First-principles data

Formula & Space group & Theory & Remark & Mixing enthalpy with respect to Immm Mg$_5$Zn$_2$Se$_7$ and Immm Mg$_5$Cd$_2$Se$_7$ [meV per atom] \\
\hline
Mg5ZnCdSe7 & Imm2 & MS2 & doubtful: it includes the strain energy of another functional's geometry & -0.433 \\